Calculations on the (0 0 1) surface plane of RhCu2 in #139 (d_slab = 16.4 Å) with PW91 yield a density of states within about 0.2 eV of the Fermi level of 1.134 states/eV per atom.